{"compound": "bare Ru(0001)", "system": "band of the symmetric Ru-F stretch of F bonded to three Ru (2 modes per cell) at the reacting site before the step WF4* → WF3* + F* (earlier: WF6 dissociates at its bond to F, then the fragment gives F to the face), 1.0 nm² cell", "method": "DFT (PBEsol)", "remark": "not checked against measurements", "infrared intensity (per cell, field normal to the surface) [km/mol]": 8.2}
{"compound": "Si(111), with one OH on each top Si atom", "system": "band of the antisymmetric Mo-O stretch of O bonded to Mo (mixed with the bend of OH bonded to Si; one mode per cell) at the reacting site after the step O-H* + MoO2Cl2 → O-MoO2Cl* + HCl, 1.2 nm² cell", "method": "r²SCAN+rVV10", "remark": "not checked against measurements; an idealized termination; the product may have lower forms", "infrared intensity (per cell, field normal to the surface) [km/mol]": 5.8}